First-principles data

α-quartz silicon(IV) oxide [P3221, #154], potassium–germanium complex (K_i–Ge_Si), charge 0, spin 1/2, about C1 symmetry, nucleus: O with 2 Si at 1.60 to 1.63 Å, 4.32 Å from the atom with the most spin / PBEsol on HSE06 geometries (remark: this charge is never the stable one) / a_iso(¹⁷O): -6.82 MHz / A_dip(¹⁷O) (A∥ = A_iso + 2A_dip): -2.11 MHz / ¹⁷O quadrupolar coupling constant C_Q: -4.67 MHz / spin-up minus spin-down electron count in the atom's Voronoi cell: 0.013 electrons
unsupported (210) nanosheet comprising 8 cationic layers of antipolar Pbca-HfO2, indexed on a 10.0 × 5.2 × 5.0 Å cell, with 6 H2O taken up on each face per 73 Å² cell / PBEsol on r2SCAN+rVV10 geometries (remark: the same calculation in r2SCAN+rVV10 missed its lab check) / surface formation energy (mean of both faces, relative to the crystal and free H2O at 0 K): -0.40 J m-2 / [E(slab + n H2O) − E(bare slab) − n E(H2O)]/n: -1.565 eV